Calculated properties

| Crystal | Space group | System | Functional | Remark | Result | experiment |
|---|---|---|---|---|---|---|
| orthorhombic SmCrO3 | - | - | r2SCAN meta-GGA | 4f moments left out | magnetic moment 0.00 μB/atom | - |
| ScMo2N3 | #194 | - | r2SCAN meta-GGA | - | formation energy -0.95 eV/atom | - |
| Zr3Ti2Mn3 | P6mm | - | r2SCAN meta-GGA | - | calculated band gap 0.00 eV | - |
| NiSO3·5H2O | #1 | - | r2SCAN+rVV10 | - | largest atomic moment 1.64 μB; magnetisation 0.00 T; lead of parallel spins over the best other order -1 meV per magnetic atom | - |
| LuCoC | P21/c | - | PBEsol+DMFT at 600 K with a fixed double counting | - | magnetic ions' share of the states at the poorer edge of the gap by DMFT, taken as 0 if there is no gap or a wide band sets it 0.00 % | - |
| Be3Al2C3 | #156 | - | derived from diffusion Monte Carlo on cohesion (with LDA's fixed nodes) and from the RPA on formation and cohesion (on r2SCAN's orbitals) | - | shortfall of the RPA's cohesive energy 0.25 eV per atom | - |
| Bi2SiS5 | #14 | - | r2SCAN+rVV10 | - | volume 24.7 Å³/atom | - |
| CaPbTe2 | #166 | spin polarization neglected | r2SCAN+rVV10 | - | density 6.25 g/cm³; cohesive energy 3.76 eV/atom | - |
| chalcopyrite CuGaSe2 | #122 | - | r2SCAN+rVV10 | - | calculated band gap 0.60 eV | band gap = 1.68 eV (chalcopyrite, 300 K) |
| KTlBr4 | #52 | (001) slab | r2SCAN+rVV10 | - | ionization potential 7.42 eV | - |
| Ni4CoGeO8 | #216 | transition: Curie | HSE06 fit to orders | - | mean-field Curie temperature by the fit to orders in HSE06 813 K; Curie-Weiss temperature by the fit to orders in HSE06 -1009 K; magnon bandwidth by the fit to orders in HSE06 165 meV; spin-wave stiffness by the fit to orders in HSE06 892 meV Å² | - |
| Ni7Fe2Si3O16 | #160 | - | r2SCAN meta-GGA | - | volume 9.5 Å³/atom | - |